[r2SCAN meta-GGA] tetragonal LiHgPdF6 (space group P42nm, tetragonal): atomic volume = 13.2 A^3/atom
[r2SCAN meta-GGA] Ni2In-type FeNiGe: atomic volume = 12.1 A^3/atom
[r2SCAN meta-GGA] orthorhombic SrCuS2 (space group Cmcm, orthorhombic): atomic volume = 23.1 A^3/atom
[r2SCAN meta-GGA] orthorhombic Pb4Zr2Sb2O13 (space group Imm2, orthorhombic): atomic volume = 14.6 A^3/atom
[r2SCAN meta-GGA] tetragonal BaLa2Zn (space group P4/mmm, tetragonal): atomic volume = 38.1 A^3/atom
[r2SCAN meta-GGA] orthorhombic Rh6Ga5Al (space group Immm, orthorhombic): atomic volume = 13.5 A^3/atom
[r²SCAN+rVV10] trigonal KPbYBr6 (space group P-31c, trigonal): atomic volume = 36.6 A^3/atom
[r²SCAN+U] TmYCr2O8 (space group F222): atomic volume = 12.9 A^3/atom
[r2SCAN meta-GGA] orthorhombic La2Al3Sn3 (space group Pmmm, orthorhombic): atomic volume = 24.9 A^3/atom
[r²SCAN+rVV10] orthorhombic RbInGeTe3 (space group Cmcm, orthorhombic): atomic volume = 34.3 A^3/atom
[r2SCAN meta-GGA] HfZrS (space group C2/m): atomic volume = 19.8 A^3/atom
[r2SCAN meta-GGA] orthorhombic Ca3Hg (space group Pnma, orthorhombic): atomic volume = 35.1 A^3/atom
[r2SCAN meta-GGA] trigonal Ta3Mn8Ga (space group P3m1, trigonal): atomic volume = 13.7 A^3/atom
[r2SCAN meta-GGA] tetragonal ScAu2Al2 (space group I4/mmm, tetragonal): atomic volume = 18.4 A^3/atom
[r²SCAN+rVV10] rhombohedral Li2HfI6 (space group R-3, rhombohedral): atomic volume = 33.8 A^3/atom
[r2SCAN meta-GGA] tetragonal BaAu2Zn9 (space group I41/amd, tetragonal): atomic volume = 17.2 A^3/atom